Compound  Space group  Case  Theory  Near-Fermi-level density of states (DOS, window half-width ≈ 0.4 eV) [states/eV per atom]
trigonal CsRbHgF6  P3m1  neutral oxygen interstitial defect, supercell size: 27 atoms  DFT (r2SCAN)  0.498